First-principles data

Crystal & Symmetry & Method & Remark & Mixing enthalpy with respect to Cm Li$_{2}$CuTeS$_{3}$I and Cm CuAg$_{2}$TeS$_{3}$I [meV atom⁻¹] \\
\hline
triclinic LiCuAgTeS$_{3}$I & P1 & PBE+D3 & doubtful: it includes the strain energy of another functional's geometry & 0.423 \\